Simulation summary

HfSe (#187) by hybrid DFT (HSE06) → density of electronic states g(E) within roughly 0.2 eV on either side of the Fermi level 0.066 states/eV per atom
NbAuAl (#187), on the lattice of HfAuAl by DFT-PBEsol → density of electronic states g(E) within roughly 0.2 eV on either side of the Fermi level 0.606 states/eV per atom, average band velocity magnitude at EF 2.585 10⁵ m/s, ħω_p (directional average) 2.616 eV, Drude ħω_p (ab-plane component) 2.560 eV, ωp ∥ c 2.725 eV, ρ0λ averaged over transport directions 20.01 10⁻¹⁶ Ω m²
NbTi2InB (#123) by AM05 → density of electronic states g(E) within roughly 0.2 eV on either side of the Fermi level 0.751 states/eV per atom
Zr4ZnSiC2 (#187) by hybrid DFT (HSE06) → density of electronic states g(E) within roughly 0.2 eV on either side of the Fermi level 0.383 states/eV per atom
TaPd2 (Cmcm), +1.6% biaxial strain in the (001) plane by hybrid DFT (HSE06) (remark: doubtful) → density of electronic states g(E) within roughly 0.2 eV on either side of the Fermi level 0.321 states/eV per atom, total energy per atom referenced to zero strain 10.84 meV/atom, mean in-plane stress σ∥ (positive = tensile) 6.691 GPa
BaTiAs2 (#194), +1.2% biaxial strain in the (0001) plane by LDA (VWN) → density of electronic states g(E) within roughly 0.2 eV on either side of the Fermi level 0.323 states/eV per atom
As2O2Se (#139) by DFT (LDA) → density of electronic states g(E) within roughly 0.2 eV on either side of the Fermi level 0.064 states/eV per atom
Ca3Zn2Ga (#123), +1% biaxial strain in the (100) plane by r²SCAN+SOC → density of electronic states g(E) within roughly 0.2 eV on either side of the Fermi level 0.496 states/eV per atom, total energy per atom referenced to zero strain 0.968 meV/atom, mean in-plane stress σ∥ (positive = tensile) 0.715 GPa